First-principles data

HSE06-D3(BJ)//r2SCAN+rVV10 predicts that the etch step (*O)Si(OH)3 + H2O(g) + H2O(g) → *OH + H2O(g) + Si(OH)4(g) (H2O breaking the last Si-O back bond, with a second H2O as the proton's relay; once the site has reacted with 2 H2O) on a-SiO2 surface with OH coverage of 4.1 nm⁻² (at the Si that starts bonded to O at 1.61, O at 1.61, O at 1.63 and O at 1.65 Å, whose 1.63 Å bond breaks, 1.45 nm² cell) (remark: r2SCAN+rVV10 missed its lab check on barriers; a higher saddle may lie on the way; one patch of a glass that a learned potential made; one site of one small amorphous model; the surface is metastable, as it has a lower form) has an activation barrier relative to the adsorbed reactants of 1.70 eV, an energy of the transition state with respect to the infinitely separated reactants of 0.36 eV, a reverse activation energy relative to the adsorbed products of 1.17 eV and an overall barrier height (greatest energy of any state above any preceding one, desorption steps included) of 2.08 eV. CCSD(T)//ωB97X-D3(BJ) predicts that the gas-phase dissociative electron attachment e⁻ + GeH3(NHMe) → GeH2(NHMe) + H⁻ (remark: not checked against measurements) has a thermochemical threshold at 0 K of 2.72 eV. r2SCAN+rVV10 gives fluorinated wz-ZnO(0001) (5.6 μ-F/nm²) + 7.4 adsorbed HF/nm² (1.08 nm² cell) (remark: a rebuilt layer, which a real surface needn't reach; the polar slab has an unscreened field) a mean q_Bader(O) before modification, lifted surface O bonded to 2 added H atoms of -1.26 e, a mean Bader charge on the modified surface, lifted O bonded to 2 added H of -1.26 e, an average length of the intact O–Zn back bonds before surface modification (lifted surface O bonded to 2 added H) of 1.994 Å and an average length of the intact O–Zn back bonds after surface modification (lifted surface O bonded to 2 added H) of 2.211 Å. LAK on r2SCAN geometries gives an O atom (bonded to 1 In and 2 Ga; 2.64 Å from the defect) at interstitial H (charge +1; as a hydroxyl; nearest metals Ga at 2.4 Å, Ga at 2.4 Å, Zn at 2.4 Å, Ga at 2.7 Å and Zn at 2.9 Å) in amorphous In-Ga-Zn oxide (In:Ga:Zn = 1:2:1) (remark: such values missed their lab check; a learned potential made the glass) a ¹⁷O quadrupole coupling C_Q (eQV_zz/h) of 6.57 MHz. r2SCAN + Boltzmann transport with a constant mean free path predicts that AlB2-type Ga2Ca (P6/mmm) (r2SCAN structure) (remark: this method missed its lab check; the lattice has imaginary phonons at 295 K in one or more functionals) has an apparent carrier conc. n_Hall at 295 K (from magnitude of avg. RH) of 2.15 ×10²² cm⁻³ and a Hall mobility μH at 295 K per nanometer of mean free path of 1.79 cm2/V·s. r2SCAN ΔSCF on r2SCAN+rVV10 geometries gives a surface Co atom (bonded to 9 Co, and to F and Cl of the adsorbate; 0.2 Å above the adsorbate-free surface's top heavy atom) beside reacted ClF3 (split into Cl (on Co) and 3 × F (on Co)) on bare Co(0001) slab (coverage 1.19 per nm²) (remark: its lab check passed, but had no case like this; its calibration, in a metal, may not carry over; other products may be lower; about the mean of a spin-split line) a Co 2p3/2 binding energy (referenced to the Fermi level, calibrated to one measured line) of 778.29 eV. r²SCAN predicts that an O atom (bonded to 3 Ga and 1 Zn; 3.35 Å from the defect) at interstitial H (charge -1; as a hydroxyl; nearest metals Ga at 2.3 Å, Ga at 2.4 Å, Ga at 2.4 Å, Ga at 2.9 Å and Ga at 3.0 Å) in a-GaZnO (Ga:Zn = 5:1) (remark: not checked against measurements; a learned potential made the glass; metals trap two of the electrons, and in HSE06 such forms are almost never as stable as charge +1; without the cell's charged background, about 0.2 eV higher per unit of positive charge; with the core hole its sign may differ) has an O 1s XPS binding energy shift (initial-state approximation) referenced to the mean of all O sites in the defect-free film of 0.09 eV and a defect-induced initial-state shift in the O 1s binding energy of the same atom of -0.19 eV. r²SCAN gives an In atom (bonded to 6 O; 3.82 Å from the defect) at an O vacancy holding one H (charge +1; as H on metal; the missing O was bonded to 1 In, 1 Ga and 1 Zn; nearest metals Ga at 2.0 Å, Zn at 2.0 Å, In at 2.2 Å, In at 3.2 Å and In at 3.3 Å) in amorphous In-Ga-Zn oxide (In:Ga:Zn = 4:2:3) (remark: not checked against measurements; a learned potential made the glass; includes a lasting rearrangement of the glass; without the cell's charged background, about 0.2 eV higher per unit of positive charge; with the core hole its sign may differ) an In 1s XPS binding energy shift (initial-state approximation) referenced to the mean of all In sites in the defect-free film of -0.11 eV and a defect-induced initial-state shift in the In 1s binding energy of the same atom of -0.07 eV. r2SCAN+rVV10 gives nonpolar layered hexagonal Al0.67Sc0.33N in which the layers are held flat, calcium substitutes for 18.8% of the cations and 6.25% of the nitrogen sites are left empty to compensate (stress-free, one quasi-random Al23Sc16Ca9N45 cell) (remark: not checked against measurements) a ΔE relative to wurtzite of 56.7 meV per formula unit. RPBE ΔSCF on r2SCAN+rVV10 geometries gives a surface Ru atom (bonded to H, 6 Al and 4 Ru, and to Si of the adsorbate; 0.2 Å above the adsorbate-free surface's top heavy atom) beside reacted SiH(NMe2)3 (split into C6H18N3Si (on Ru) and H (on Ru)) on bare RuAl(110) surface (coverage 1.00 per nm²) (remark: its lab check passed, but had no case like this; its calibration, in a metal, may not carry over; other products may be lower) a Ru 3d5/2 binding energy (referenced to the Fermi level, calibrated to one measured line) of 278.99 eV. scalar-relativistic LDA gives the B–Cd pair (neutral atoms, isolated) (lowest electronic state found, relative to the separate atoms) (remark: not checked against measurements) an interaction potential at an internuclear distance of 0.4 Å of 943.7 eV, an interaction potential at an internuclear distance of 0.45 Å of 692.5 eV, an interaction potential at an internuclear distance of 0.5 Å of 522.5 eV, an interaction potential at an internuclear distance of 0.6 Å of 304.3 eV, an interaction potential at an internuclear distance of 0.7 Å of 176.1 eV and an interaction potential at an internuclear distance of 0.8 Å of 104.1 eV. r2SCAN+rVV10 predicts that a 5-atom Rh cluster on TiN(111), with a full layer of O in the places of the next N, and H on one O in three (unreacted with the surface) (remark: this method missed its lab check; a larger cell may hold a lower, longer shape; rests on an intact structure that is metastable against reacting with the surface; its magnetic state differs between methods; an idealized termination; the flat form isn't level) has an energy of the heaped or upright form less the flat-lying form of -1.07 eV. LDA predicts that polar orthorhombic (Pca21) ZrO2 with Y on 6.25% of the cation sites and F on 3.12% of the anion sites (stress-free, one quasi-random Zr30Y2O62F2 cell, single domain, axis 1 the long one and 3 along the polarization as counted from fluorite) (remark: not checked against measurements) has a d33 of -3.3 pm/V, a d31 of -0.6 pm/V, a d32 of -2.8 pm/V, a d15 of -1.9 pm/V, a d24 of 8.9 pm/V and a d33,f piezo coefficient of a clamped thin film (c-axis direction) of -4.53 pm/V. RPBE on rescaled r2SCAN geometries predicts that the complex formed by two interstitial carbon atoms in cubic iridium (Fm-3m) (108-site supercell, 4.11 Å apart, sharing 1 host neighbour, each C beside 6 Ir) (remark: not checked against measurements) has a binding energy Eb (positive values indicate an attractive interaction) of -0.436 eV. r2SCAN-D4/SMD//B3LYP-D4 predicts that the aqueous reaction in which the HO2⁻ anion oxidizes the silicon–tin bond of the SiGeSn model cluster SiH3-SnH3 (3 further explicit waters, etchant at 1 mol/L, multistep oxidation) (remark: this method missed its lab check) has an overall free-energy barrier ΔG‡ (25 °C, largest climb from the reactants or any earlier minimum) of 30.7 kJ/mol and a log10 of the Eyring rate constant per bond (s⁻¹) at 25 °C and 1 M etchant of 7.4. r2SCAN + a Boltzmann size-effect model predicts that Pb (Fm-3m) ((001) top surface, current in that plane and perpendicular to [110], single crystal with fully diffuse surfaces) (remark: not checked against measurements; the phonons aren't converged; the lattice has imaginary phonons at 295 K in one or more functionals) has a square-wire resistivity at 295 K and 5 nm linewidth of 34.8 micro-ohm cm, a square-wire resistivity at 295 K and 10 nm linewidth of 25.8 micro-ohm cm and a square-wire resistivity at 295 K and 20 nm linewidth of 21.5 micro-ohm cm. PBEsol predicts that tantalum as an impurity at the Σ = 11 (332) symmetrical tilt boundary about [1-10] in b.c.c. molybdenum (1.07 solute atoms per nm²) (remark: the same calculation in r2SCAN missed its lab check) has a minimum segregation energy over all sites, relative to the most stable bulk Mo site (negative if bound) of -0.11 eV. PBEsol + defect scattering theory gives Ir on Al's site in Al3Ir (P63/mmc) (the 2b Al site) (remark: not checked against measurements; the lattice has imaginary phonons in one or more functionals) an orientationally averaged specific residual resistivity (dilute limit) of 92.9 μΩ cm per at.%. DD-r2SCAN + one-dimensional multiphonon theory with HSE06 coupling gives Pt incorporated on the Ga sublattice (PtGa) in hexagonal gallium mononitride (net spin 2 μB at charge -1 and 1 μB at charge -2) (remark: the carrier changes its orbital on the way; such values missed their lab check badly, and real capture can be far faster) an electron trapping cross-section at 300 K, direct multiphonon mechanism, trap charge -1 before capture of 1.5e-17 cm². ωB97X-D3(BJ) gives gaseous AlH(vinyl)⁺ (singlet, cation of: hydrido(vinyl)aluminium) a zero-point vibrational energy (ZPVE) of 1.323 eV, a lowest harmonic vibrational wavenumber of 175 cm⁻¹ and a highest normal-mode frequency (harmonic) of 3234 cm⁻¹. HSE06 (relaxed in HSE06) gives interstitial H in amorphous In-Zn oxide (In:Zn = 1:1) (mean over sites) (remark: a learned potential made the glass; not checked against measurements) a minimum one-hop energy barrier, proton to another O atom, q = +1 of 0.71 eV. r²SCAN gives an In atom (neighbours O at 2.12, 2.14, 2.18, 2.21, 2.26 and 2.57 Å; nearest metal Ga at 3.22 Å; 5.01 Å from the defect) at an O vacancy holding one H (charge 0; as H on metal; the missing O was bonded to 2 In and 1 Ga; nearest metals In at 1.8 Å, Ga at 1.9 Å, In at 2.4 Å, Ga at 3.2 Å and Ga at 3.3 Å) in a-InGaO (In:Ga = 1:2) (remark: not checked against measurements; a learned potential made the glass; it may ionize in a larger cell; this method's Ga and In couplings were 30 to 70% too small in two measured radicals; the isotropic part lacks core polarization; this form is never the stable one in HSE06) a ¹¹⁵In hyperfine tensor average (Axx + Ayy + Azz)/3 of 97.2 MHz, a smallest-magnitude principal value of the ¹¹⁵In hyperfine tensor of 96.6 MHz, a ¹¹⁵In hyperfine interaction along the principal axis of second-strongest coupling of 96.7 MHz and a largest-magnitude principal value of the ¹¹⁵In hyperfine tensor of 98.1 MHz. r²SCAN predicts that (Zn, Zr)-codoped w-AlN with Zn on 8.33% and Zr on 8.33% of cation sites ((0001) film at -1% biaxial strain, one quasi-random Al40Zn4Zr4N48 cell, single domain) (remark: the same calculation in r2SCAN+rVV10 missed its lab check) has an effective thin-film piezoelectric coefficient d33,f (substrate-clamped, along the surface normal) of 4.33 pm/V. r2SCAN-D4//ωB97X-D3(BJ) gives gaseous (CH2SiH3)2 (name: 1,4-disilabutane) an AIE of 8.88 eV.